Calculated properties

With DFT-LDA, we obtain for Si5GeN8 [#82] an energy of mixing from Si3N4 and Ge3N4 in the I-43d structure of 1.855 meV/atom.